DFT results

harmonic transition-state theory on rev-vdW-DF2 gives the reaction SiH3CH3* → SiH2CH3* + H* on Si-terminated IrSi(011) (axes b < a < c) precovered with 2.5 CH2CHCH2 per nm² (slab area 1.57 × 10⁻¹⁴ cm² per cell) (remark: this method missed its lab check on clean surfaces' barriers; any barrier to entering the layer is left out) a base-10 logarithm of the reaction probability per incident gas molecule at 300 °C, if not blocked by the layer of -3.4.
harmonic transition-state theory on RPBE//rev-vdW-DF2 gives the CH3OH* → CH3O* + H* step on ruthenium(10-15) carrying 1.2 preadsorbed 1,3-cyclohexadiene (chd) molecules per nm² (1.69 nm² cell, chd: 1,3-cyclohexadiene) (remark: any barrier to entering the layer is left out) a base-10 logarithm of the reaction probability per incident gas molecule at 300 °C, if not blocked by the layer of -5.5.
harmonic transition-state theory on rev-vdW-DF2 gives the reaction Ir(MeCp)(chd)* → Ir(cyclo[C(CH2)CHCHCHCH])(chd)* + H* on Ir(211) precovered with 7.7 CO per nm² (1.82 nm² cell, chd: 1,3-cyclohexadiene) (remark: this method missed its lab check on clean surfaces' barriers; any barrier to entering the layer is left out; may be too fast, as any rise to the separated fragments isn't counted) a base-10 logarithm of the reaction probability per incident gas molecule at 300 °C, if not blocked by the layer of 0.0.
harmonic transition-state theory on r2SCAN+rVV10//rev-vdW-DF2 predicts that the bond-breaking step N2O* → NO* + N* on oxygen-precovered molybdenum (110), 10.7 O nm⁻² (slab area 1.12 × 10⁻¹⁴ cm² per cell) (remark: the same calculation in rev-vdW-DF2 missed its lab check on clean surfaces' barriers; the layer has a lower arrangement that the search missed; the barrier may be far too high, as the path may not begin at the reactant's lowest pose; the layer rearranges into a higher form than its reference, and a lower one may exist; the barrier may be far too high, as the top wasn't joined to the reactant; no saddle, as the path falls straight to the products) has a base-10 logarithm of the reaction probability per incident gas molecule at 300 °C, if not blocked by the layer of 0.0.